Simulation summary

GaInSeTe, free-standing 2D crystal / HSEsol (remark: doubtful) / electron affinity: 4.0 eV
indium(II) sulfide (InS), free-standing 2D crystal, 180°-twisted bilayer with S in the hollow position / PBE0@PBE / electron affinity: 4.2 eV
ZrSSe, sheet / HSEsol (remark: doubtful) / electron affinity: 5.1 eV
CaCl2, sheet, two layers, parallel, Cl over a deeper Cl / optB88-vdW / electron affinity: 2.7 eV
BiSbSeTe₂, free-standing 2D crystal, bilayer, 0° twist, Te atop Se / r²SCAN+rVV10 (remark: doubtful) / electron affinity: 4.4 eV
molybdenum(IV) telluride (MoTe₂), free-standing 2D crystal, bilayer, one layer rotated by 180°, Te directly above Te / PBEsol / electron affinity: 2.8 eV
SnS2, sheet, two layers, turned 180°, S over Sn / r²SCAN+rVV10 / electron affinity: 5.3 eV
GaInSSe, free-standing 2D crystal, bilayer, 0° twist, Se atop S / PBEsol+D3 / electron affinity: 4.5 eV